DFT results

InGaZnO$_4$ (amorphous, quench rate = 270 K/ps), Zn atom (bonded to 5 O; 2.65 Å from the defect) at interstitial H (charge +1; as a hydroxyl; nearest metals Ga at 2.6 Å, Zn at 2.7 Å, In at 2.7 Å, In at 3.0 Å and In at 3.0 Å) | r2SCAN (remark: not checked against measurements; a learned potential made the glass; includes a lasting rearrangement of the glass; without the cell's charged background, about 0.2 eV higher per unit of positive charge; with the core hole its sign may differ) | Zn 1s BE shift (initial state only) vs. mean Zn BE of the defect-free film: 0.53 eV | defect-induced initial-state shift in the Zn 1s binding energy of the same atom: 0.12 eV